compound & space group & case & functional & remark & result \\
\hline
ruthenium metal & P63/mmc & uniaxial deformation normal to the (0001) planes, Poisson effect suppressed & r2SCAN meta-GGA & - & minimum eigenvalue of the acoustic tensor at 6% tensile strain 132.1 GPa \\
wolfram & Im-3m & under uniaxial tension along [211], all other stress components relaxed & r2SCAN meta-GGA & - & minimum eigenvalue of the acoustic tensor at 15% tensile strain 22.6 GPa \\
Cu & Fm-3m & in biaxial tension in (100), equal strains in the plane, free along its normal & r2SCAN meta-GGA & - & lowest Christoffel eigenvalue ρv² over all propagation directions (5% biaxial strain) 10.8 GPa \\
germanium & Fd-3m & under uniaxial tension along [100], all other stress components relaxed & r2SCAN meta-GGA & - & minimum eigenvalue of the acoustic tensor at 22.5% tensile strain 10.2 GPa \\
LN & R3c & LiNbO3-type phase, stretched in the [0001] direction under uniaxial stress conditions & r2SCAN meta-GGA & past the first instability in r2SCAN & minimum eigenvalue of the acoustic tensor at 12.5% tensile strain -5.2 GPa; minimum eigenvalue of the acoustic tensor at 15% tensile strain -21.5 GPa; minimum eigenvalue of the acoustic tensor at 17.5% tensile strain -39.2 GPa \\
elemental silicon & Fd-3m & sheared along [1-10] on (110), cell otherwise free to relax & r2SCAN meta-GGA & - & minimum eigenvalue of the acoustic tensor at 28% shear strain 7.9 GPa \\
titanium mononitride & Fm-3m & biaxial tension, ε_xx = ε_yy, σ_zz = 0, z ⊥ (110) & r2SCAN meta-GGA & run without spin, though a magnetic state lies lower at the highest stress; past the first instability in r2SCAN & lowest Christoffel eigenvalue ρv² over all propagation directions (10% biaxial strain) 54.7 GPa; lowest Christoffel eigenvalue ρv² over all propagation directions (12% biaxial strain) 24.7 GPa; lowest Christoffel eigenvalue ρv² over all propagation directions (20% biaxial strain) -80.5 GPa \\
aluminium & Fm-3m & uniaxial tension along [111] superimposed on a constant hydrostatic tensile stress of 2 GPa, other stress components relaxed, stress and strain relative to the hydrostatic state & r2SCAN meta-GGA & past the first instability in r2SCAN & minimum eigenvalue of the acoustic tensor at 17.5% tensile strain 5.4 GPa \\
tantalum mononitride & P-6m2 & WC structure, uniaxial tensile stress along [2-1-10] superimposed on a constant 4 GPa hydrostatic pressure, stress and strain measured from the pressurized state & r2SCAN meta-GGA & - & minimum eigenvalue of the acoustic tensor at 20% tensile strain 50.2 GPa \\
BAs & F-43m & in tension along [111], other stresses relaxed & r2SCAN meta-GGA & - & minimum eigenvalue of the acoustic tensor at 12.5% tensile strain 64.0 GPa \\
Pt & Fm-3m & in shear on (111) along [1-10], other stresses relaxed & r2SCAN meta-GGA & a lower, probably false magnetic state was set aside & minimum eigenvalue of the acoustic tensor at 3.5% shear strain 12.3 GPa \\
gold & Fm-3m & sheared along [100] on (001), cell otherwise free to relax & r2SCAN meta-GGA & - & minimum eigenvalue of the acoustic tensor at 5.2% shear strain 1.6 GPa \\